DFT results

Q: What does PBEsol give for the tetragonal IrRhGe4(110) surface (space group I41/amd) (6.2-Å-thick slab)?
A: The γ_surf is 1.15 J/m².

Q: What does optPBE-vdW give for the hexagonal KVSe2(11-20) surface (space group P63/mmc) (3.5-Å-thick slab) (remark: doubtful: it includes the strain energy of another functional's geometry)?
A: The γ_surf is 0.42 J/m².

Q: What does HSE06 give for the orthorhombic barium vanadium sulfide(110) surface (space group C2221) (17.2-Å-thick slab) (remark: doubtful: it includes the strain energy of another functional's geometry)?
A: The γ_surf is 0.08 J/m².

Q: What does PBEsol give for the trigonal Hf2Pd3In(10-10) surface (space group P-3m1) (4.0-Å-thick slab)?
A: The γ_surf is 1.68 J/m².

Q: What does vdW-DF-cx give for the orthorhombic Au2GaSn2(110) surface (space group Cmc21) (8.1-Å-thick slab) (remark: doubtful: it includes the strain energy of another functional's geometry)?
A: The γ_surf is 0.66 J/m².

Task: estimate the r2SCAN result for the trigonal TiRhZn(11-20) surface (space group P-3m1) (6.5-Å-thick slab).
Answer: γ_surf 1.77 J/m²

Q: What does PBEsol give for the rhombohedral ordered In0.5Al0.5Se(11-20) surface (space group R3m) (7.4-Å-thick slab)?
A: The γ_surf is 0.28 J/m².

Task: estimate the MACE-MPA-0+D3(BJ) (machine-learned potential) result for the tetragonal CuIn2AsS2(100) surface (space group I-4m2) (8.1-Å-thick slab).
Answer: γ_surf 0.61 J/m²

Task: estimate the LDA result for the orthorhombic Ti2BN(100) surface (space group Cmcm) (7.8-Å-thick slab) (remark: doubtful: it includes the strain energy of another functional's geometry).
Answer: γ_surf 3.36 J/m²

Task: estimate the r2SCAN result for the ζ-V4C3(10-11) surface (10.0-Å-thick slab).
Answer: γ_surf 3.59 J/m²

Task: estimate the HSE12 result for the tetragonal NiAuIn4(101) surface (space group P4/mmm) (14.6-Å-thick slab) (remark: doubtful: it includes the strain energy of another functional's geometry).
Answer: γ_surf 0.85 J/m²

Q: What does PBEsol give for the trigonal Fe2Co2PtNi(10-10) surface (space group P-3m1) (3.5-Å-thick slab)?
A: The γ_surf is 2.46 J/m².

Task: estimate the HISS result for the rhombohedral CaZnAsH(11-20) surface (space group R-3m) (4.1-Å-thick slab) (remark: doubtful: it includes the strain energy of another functional's geometry).
Answer: γ_surf 0.63 J/m²

Task: estimate the PET-OMat-S (machine-learned potential) result for the (110) surface of CoSn4 (space group Ccce) (10.9 Å film).
Answer: γ_surf 0.57 J/m²

Task: estimate the PET-OMAD-S (machine-learned potential) result for the (11-20) surface of YInSnBr6 (space group P312) (14.8 Å film).
Answer: γ_surf 0.18 J/m²

Q: What does PBEsol give for the (10-10) surface of YAuO2 (space group P63/mmc) (12.2 Å film)?
A: The γ_surf is 0.73 J/m².

Q: What does HISS give for the orthorhombic Ba6Au2Al(100) surface (space group Fmmm) (8.5-Å-thick slab) (remark: doubtful: it includes the strain energy of another functional's geometry)?
A: The γ_surf is 0.38 J/m².

Task: estimate the HISS result for the (11-20) surface of La4Zn3Ga (space group R-3m) (7.8 Å film) (remark: doubtful: it includes the strain energy of another functional's geometry).
Answer: γ_surf 0.83 J/m²

Task: estimate the r2SCAN result for the tetragonal Rb2SiH5F(100) surface (space group I4mm) (8.6-Å-thick slab).
Answer: γ_surf 0.23 J/m²

Q: What does r²SCAN+SOC give for the orthorhombic Ca2LaRh(110) surface (space group Cmcm) (3.7-Å-thick slab) (remark: doubtful: it includes the strain energy of another functional's geometry)?
A: The γ_surf is 0.75 J/m².

Task: estimate the optB88-vdW result for the (100) surface of TiNb4 (space group C2/m) (6.7 Å film).
Answer: γ_surf 2.43 J/m²

Q: What does LDA give for the trigonal Ga3N2P(11-20) surface (space group P3m1) (10.2-Å-thick slab) (remark: doubtful: it includes the strain energy of another functional's geometry)?
A: The γ_surf is 0.81 J/m².

Q: What does MACE-MPA-0 (machine-learned potential) give for the orthorhombic molybdenum borocarbide(001) surface (space group Cmcm) (9.1-Å-thick slab)?
A: The γ_surf is 2.89 J/m².

Task: estimate the HSE12 result for the hexagonal HfCuZn(10-10) surface (space group P-62m) (11.7-Å-thick slab) (remark: doubtful: it includes the strain energy of another functional's geometry).
Answer: γ_surf 2.29 J/m²